- tetragonal Lu1 Pb2(100) (I4/mmm), 5.8 Å thick layer: r2SCAN+SOC electron work function 3.35 eV
- monoclinic Bi4 S7 Sn1 (Cm): PET-MAD-S 1.6 (machine-learned potential) formation energy from the elements -0.44 eV atom⁻¹
- tetragonal Pd1 Rh1 Sc2(110) (P4/mmm), 4.5 Å thick layer: HSE06 average DOS within approximately ±0.2 eV of the Fermi level 0.502 states/eV per atom
- orthorhombic ordered W0.25Mo0.75SSe (Imm2), As substitutional on S (As_S) (next to 2 Mo and 1 W), 12.5% As substitution: r2SCAN+rVV10 (remark: doubtful: the moment doesn't fit the electron count, so bands are partly filled on this k-mesh) theoretical largest energy gap near the Fermi level 0.638 eV, theoretical energy gap between occupied and unoccupied states 0.000 eV
- orthorhombic Ca1 Mg2 O7 Ti2 (Imm2), neutral vacancy on the O sublattice (V_O) (site 4 of 4), cell size N_atoms = 24: r2SCAN+rVV10 total magnetization of the cell 2 μ_B, largest local spin magnetic moment μ_spin 0.542 μ_B
- rhombohedral ordered Ir3Te0.5S1.5 (R3): OFR2 average DOS within approximately ±0.4 eV of the Fermi level 0.720 states/eV per atom
- hexagonal N2 Sc1 Ta1(11-20) (P6_3/mmc), 4.6 Å thick layer: r2SCAN average DOS within approximately ±0.2 eV of the Fermi level 0.421 states/eV per atom
- monoclinic K1 S2 Se2 Si1 Y1 (P2_1): GW (G0W0@r2SCAN) theoretical band gap Eg 4.13 eV